Computed values

With r2SCAN+rVV10//rev-vdW-DF2, we obtain for an adlayer of SiCl on Rh(100) (1.16 nm² cell) (remark: a forced packing, past saturation) an adlayer formation energy per adsorbate at 12.0 nm⁻², from SiH4(g), HCl(g) and H2(g) of -2.67 eV and an adlayer formation energy per adsorbate at 13.8 nm⁻², from SiH4(g), HCl(g) and H2(g) of -1.95 eV.